First-principles data

## •Si≡Si3 defect near the HfO2/Si(001) interface, 0.7 Å into the Si from interface 2, the lower (001) face of Si against HfO2, total charge 0, reaction: Si-F + H2O → Si-OH + HF
r²SCAN+rVV10 results
remark: one path at one site in one model; an end point may not be fully relaxed; more than one step, with one saddle converged; not checked against measurements
energy of the transition state relative to the neutral passivated site alone and H2O in the gas: -0.19 eV

## interstitial O atom in the vicinity of the a-La2O3/a-SiO2 interface, on the amorphous SiO2 side of interface 2 at 4.8 Å, 1 O + 1 Si neighbours in the 0 state and 2 Si in the -2 state
TASK results
remark: one site in one model; one charge is only metastable; includes a wider rearrangement of the stack; the defect moves or rebonds away from this site; not converged with the cell's size; its depth differs with its charge; the same calculation in HSE06 missed its lab check
transition level above valence band of amorphous La2O3 (0/-2): -0.14 eV
transition level above valence band of amorphous La2O3 (-1/-2): -1.25 eV

## C-doped Si3Ge (P-4m2, 1.56% of Ge sites substituted, 1.9×10²⁰ cm⁻³), ordered alloy, neutral dopants in a periodic supercell, undoped r2SCAN lattice parameters, without SOC
r2SCAN results
remark: not checked against measurements
number of free carriers per dopant in the host's bands: 0.00

## Ga2O3 in the amorphous state, O atom (bonded to 3 Ga; 3.10 Å from the defect) at an O vacancy (charge +2; the missing O was bonded to 3 Ga; nearest metals Ga at 1.9 Å, Ga at 1.9 Å, Ga at 2.0 Å, Ga at 3.1 Å and Ga at 3.2 Å)
HSE06 on r²SCAN geometries results
remark: such values missed their lab check; a learned potential made the glass
quadrupole coupling C_Q of ¹⁷O: 6.71 MHz

## hydroxylated wurtzite ZnO(0001), with 5.6 bridging OH per nm², reaction OH* + N2H4 → NHNH2* + H2O (surface group's replacement), 1.08 nm² cell
r²SCAN+rVV10 results
remark: the polar slab has an unscreened field; the product isn't quite the equation's
zero-point correction to the reaction energy (from the separated reactants to the separated products): -0.08 eV

## adsorbate-free Rh (111) facet, O atom (bonded to C and Ti, and to Rh of the surface; one of 3 alike) of intact adsorbed Ti(OMe)4, surface coverage 1.01 nm⁻²
r²SCAN ΔSCF on r²SCAN+rVV10 geometries results
remark: its lab check passed, but had no case like this
core-level O 1s binding energy (from the Fermi level, calibrated to one measured line): 530.78 eV

## Al [Fm-3m], Mo on Al's site at the 1/2⟨110⟩ 60° dislocation, Burgers vector 1/2⟨110⟩, line along ⟨110⟩, glide plane (111), one defect per 8.5 Å of line
RPBE on PBEsol geometries results
remark: the same calculation in r2SCAN missed its lab check; only the best place tried, as it's hardly bound or is repelled
binding energy to the dislocation (positive if they attract): 0.00 eV

## Al-doped wurtzite ZnO with Al on 4.17% of cation sites and charge-compensating vacancies on 2.08% of cation sites, 0 GPa, Zn45Al2O48 quasirandom supercell, single configuration
HSE06 on r²SCAN+rVV10 geometries results
remark: this method missed its lab check
calculated band gap (counting any defect levels): 2.3 eV

## the gas-phase dissociation Ni(allyl)(hfac) → Ni(hfac) + allyl, hfac: hexafluoroacetylacetonato
PBE0-D3(BJ)//ωB97X-D3(BJ) results
remark: not checked against measurements
bond dissociation energy at 0 K: 2.38 eV

## hydroxylated monoclinic HfO2(-111), with 2.3 terminal OH, 2.3 bridging OH and 2.3 H2O per nm², recoil ejection of Hf from the surface, Hf bonded to 6 O atoms of the slab and 2.31 Å lower than the highest atom, initial velocity along the outward normal, 1.31 nm² supercell, T = 0 K
r²SCAN molecular dynamics results
remark: not checked against measurements; may be off, as the trajectory didn't conserve energy well; it passes close to another atom; a weaker kick sends it skimming sideways, and might free it in the end
threshold recoil energy (at which the Hf leaves as HfO(OH)2): 20.3 eV

## α-Al2O3 [R-3c], vanadium (V, which isn't a vacancy) on Al's site, charge +1, spin 1/2, about C1 symmetry, nucleus: V with 6 O at 1.80 to 2.00 Å, part of the defect and with the most spin
PBEsol on HSE06 geometries results
net spin on the atom (in its Voronoi cell): 0.926 electrons

## TiTaN2 [I41/amd], Au migration by the vacancy mechanism, an ordered alloy, on N's site, paired with a vacancy of N
r2SCAN results
remark: this method missed its lab check; diffusion in real samples may be far faster
activation energy of diffusion with equilibrium vacancies (against N2): 4.41 eV

## Ta [Im-3m, cubic], randomly distributed substitutional Ag on Ta sites, concentration of 3.0 per 100 host sites
PBEsol results
root-mean-square displacement of the atoms from their lattice sites: 0.03 Å
largest principal strain against the perfect crystal at equal volume (in any cell, uncertain by up to 2 points): 0.2 %

## O_i near the SiO2/4H-SiC(11-20) interface, 0.0 Å deep in the amorphous SiO2 measured from interface #1, number of Si bonds 3 for charge +2 e and 2 for charge -2 e
HSE06 results
remark: one site in one model; a metastable level; the defect moves or rebonds away from this site; this method missed its lab check
vertical level above valence band of 4H-SiC (charge -1 to -2): 2.53 eV
relaxation energy after the vertical transition (charge -1 to -2): 0.60 eV
vertical level above valence band of 4H-SiC (charge -2 to -1): 1.37 eV
relaxation energy after the vertical transition (charge -2 to -1): 0.56 eV
mass-weighted displacement ΔQ between the charge states (-1/-2): 2.1 amu^½ Å

## a-InZnO (In:Zn = 2:1), O atom (bonded to 3 In and 1 Zn at 2.04 to 2.41 Å), sample 4, generated by quenching, no defect introduced
HSE06 on r²SCAN geometries results
remark: such values missed their lab check; a learned potential made the glass
quadrupole coupling C_Q of ¹⁷O: 4.63 MHz

## a-GaZnO (Ga:Zn = 1:1), Ga atom (bonded to 4 O; 4.00 Å from the defect) at an O vacancy with one H 2.8 Å away (charge -1; as H on metal; the missing O was bonded to 2 Ga and 1 Zn; the metals nearest to the vacant site are Ga at 1.5 Å, Zn at 1.9 Å, Ga at 2.1 Å, Zn at 3.3 Å and Ga at 3.4 Å)
r2SCAN results
remark: not checked against measurements; a learned potential made the glass; metals trap two of the electrons; without the cell's charged background, about 0.2 eV higher per unit of positive charge; with the core hole its sign may differ
initial-state Ga 1s binding-energy shift (relative to its element's mean in the defect-free film): 0.04 eV
initial-state Ga 1s binding-energy shift (relative to the same atom without the defect): -0.32 eV

## gas-phase dissociative ionization of the AlBr3–tetrahydrofuran complex to the THF radical cation, neutral AlBr3 and 2 electrons, thf: tetrahydrofuran
CCSD(T)//ωB97X-D3(BJ) results
remark: not checked against measurements
thermochemical threshold energy at 0 K: 11.00 eV

## near-interface Ga vacancy in a pseudomorphic Al0.25Ga0.75N/GaN(0001) heterostructure, 4.2 Å into the GaN from interface 2, the N face, (000-1), of GaN against Al0.25Ga0.75N, at a site bonded to 4 N, Fermi level at the VBM of GaN, against α-Ga
HISS results
remark: one site in one model; a hybrid's energy for a metal is a doubtful reference; not checked against measurements
formation energy (charge 0): 8.02 eV
formation energy (charge -1): 9.78 eV
formation energy (charge -2): 12.05 eV
formation energy (charge -3): 14.75 eV

## amorphous phase of In-Ga-Zn-O with 1:4:1 cation stoichiometry, O atom (bonded to 1 In and 2 Ga; 2.85 Å from the defect) at interstitial H (charge -1; as H on metal; nearest metals Ga at 1.6 Å, Ga at 2.1 Å, In at 3.1 Å, Ga at 3.3 Å and Ga at 3.4 Å)
r2SCAN results
remark: not checked against measurements; a learned potential made the glass; usually not the lowest form at this charge; includes a lasting rearrangement of the glass; without the cell's charged background, about 0.2 eV higher per unit of positive charge; with the core hole its sign may differ
initial-state O 1s binding-energy shift (relative to its element's mean in the defect-free film): 0.39 eV
initial-state O 1s binding-energy shift (relative to the same atom without the defect): 0.09 eV

## HCl-mediated Ga–N bond scission in the GaN model cluster GaCl2(H2O)-NHGa(OH)2(H2O) in water, pathway with the new ligand coordinating to the metal first, 3 additional explicit waters, preformed etchant complex at 1 mol/L
LC-ωPBE-D3(BJ)/SMD//B3LYP-D4 results
remark: this method missed its lab check; the metal has fewer neighbors than in many solids, so may react far more easily than its film; the metal may hold too few waters; ωB97M-V's barriers on metals are below measured ones; forms with a further bridge, which can be much lower, were left out
Gibbs energy barrier at 25 °C (largest rise from the reactants or any minimum reached first): 74.3 kJ/mol
log10 of the Eyring rate per bond in s⁻¹ (25 °C, 1 mol/L of preassociated etchant): -0.2

## hexagonal La2O3 with a bare (0001) surface, Si atom (in ClH2Si; bonded to 2 H and Cl, and to O of the surface) of reacted SiH2Cl2 (split into ClH2Si (on La and O) and Cl (on La)), surface coverage 0.83 nm⁻²
HSE06 ΔSCF on r²SCAN+rVV10 geometries results
remark: not checked against measurements; other products may be lower; a little less sure, as it converged slowly
core-level Si 2p3/2 binding-energy shift (relative to Si bonded to 2 H and 2 Cl in gaseous SiH2Cl2): -2.32 eV

## a-GaZnO (Ga:Zn = 2:1), O atom (bonded to 3 Ga at 1.84 to 2.00 Å), sample 8, generated by quenching, no defect introduced
r2SCAN results
remark: such values missed their lab check; a learned potential made the glass
quadrupole coupling C_Q of ¹⁷O: 4.37 MHz
field-gradient asymmetry η: 0.50

## the reaction Cu(P(CH3)3)(acac)(g) + 7/4 O2(g) → Cu(s) + CH3C(O)CHCO(g) + P(CH3)3(g) + CO2(g) + 3/2 H2O(g), acac: acetylacetonate
rev-vdW-DF2 results
remark: this method missed its lab check, putting depositions too far uphill
electronic reaction energy: -5.85 eV
reaction free energy with each gas at 1 bar (200 °C): -7.19 eV
reaction free energy with each gas at 1 bar (300 °C): -7.46 eV
reaction free energy with each gas at 1 bar (400 °C): -7.72 eV

## Si2N2O, knocked-on oxygen atom, 200-atom sinoite supercell with a > b > c at 0 K, struck atom 2-fold coordinated by Si, momentum along [-0.39 1 -0.21], at 48° to the direction of a bonded atom, initial line of flight passing 0.6 Å from the N atom 2.6 Å ahead
r²SCAN molecular dynamics results
remark: not checked against measurements
energy stored in the relaxed damage (after a recoil of 22.6 eV): 9.32 eV
energy stored in the relaxed damage (after a recoil of 24.8 eV): 7.40 eV

## AuAl2 [Fm-3m], Ga on Au's site
optB86b-vdW on r²SCAN geometries results
remark: not checked against measurements
solution energy (against bulk Ga and bulk Au): 1.41 eV

## SiO2/Si(001) stack compressed biaxially by 1.5%, Si atom (bonded to 1 O at 1.62 Å and 3 Si at 2.31 to 2.32 Å; bonded to the added O; 8.7 Å into the Si from the other interface) at interstitial O (charge 0; 8.1 Å into the Si from the interface) in a stack
r²SCAN ΔSCF on HSE06 geometries results
remark: atoms' shifts narrowly missed their lab check; one small model of the interface; the frozen core made Si's shifts 12% too large in test molecules
core-level Si 2p binding-energy shift (relative to the mean line inside the Si without the defect): 0.58 eV

## GeSe2 in the amorphous state, reaction Se-Se + H2S → Se-SH + H-Se of one molecule with one Se-Se bond, at one 2.36 Å bond picked as typical, with the attacked Se bonded to 1 Ge and 1 Se, and the leaving Se to 1 Se and 1 Ge at an angle of 101° to the bond
PBE0-D3(BJ) on r²SCAN+rVV10 geometries results
remark: the same calculation in r2SCAN+rVV10 missed its lab check on reaction energies; a learned potential made the glass
reaction energy (from the free gas and the empty glass, negative if favourable): 0.11 eV

## bare (110)-oriented Mo, band of the C-H stretch of CH bonded to two C and three Mo (mixed with the C-H stretch of CH bonded to two C, Mo and Pt; the higher in wavenumber of 2 such; one mode per cell) at the reacting site after the step Pt(MeCp)Me3 → Pt(MeCp)Me2* + Me*, slab model with a cell area of 1.1 nm²
r²SCAN+rVV10 results
remark: such values missed their lab check in r2SCAN+rVV10; other bonds also changed, which the equation doesn't show; the product may have lower forms
harmonic wavenumber: 3017 cm-1
anharmonic wavenumber (Morse estimate): 2877 cm-1
harmonic wavenumber with D in place of H: 2219 cm-1

## polar o-phase (Pca21) Hf0.5Zr0.5O2(001) with RuAl(110) top and bottom contacts shorted together, 8 cation planes thick, ordered alloy, CsCl-type RuAl strained to fit the film, abrupt single-domain model, polarization counted from cubic fluorite, with 1/2 O added and 1/2 H added for each outermost cation at its top interface, polarized away from the top interface
TASK on r²SCAN+rVV10 geometries results
remark: not checked against measurements
out-of-plane electric field in the film (negative if it opposes the polarization): 0.4 MV/cm

## InGaZnO4 [P2/m], Zn on Ga's site next to a vacancy of Ga, with its cations ordered, net spin 1 μB at charge -1 and 0 μB at charge -2
DD-r²SCAN results
remark: one charge is never the lowest (negative U); the spin is unsure; the pair isn't bound at some charges; such values missed their lab check
relaxation energy (charge -1, from the geometry of charge -2): 1.69 eV
relaxation energy (charge -2, from the geometry of charge -1): 1.64 eV

## IrSi [Pnma], Li on Si's site
RPBE on r²SCAN geometries results
remark: not checked against measurements
solution energy (against bulk Li and bulk Si): 1.80 eV

## Pd/Mg(0001) (single adatom)
PBEsol results
remark: the same calculation in r2SCAN+rVV10 missed its lab check on metal adatoms
adsorption energy from the free atom (negative if bound): -4.147 eV